crystal; symmetry; theory; result
NaBiMnF6; No. 163; r2SCAN+U; "size of the Bi NMR quadrupolar coupling CQ 8.20 MHz; frequency of the uppermost Bi NQR line 1.36 MHz; principal EFG component Vzz at the Mn site 0.64 ×10²¹ V/m²; asymmetry parameter η of the Mn EFG tensor 0.00; size of the Mn NMR quadrupolar coupling CQ 5.08 MHz; frequency of the uppermost Mn NQR line 1.53 MHz"
Zn4Ta2O9; Pbcn; DFT-r2SCAN; formation energy per atom -2.30 eV/atom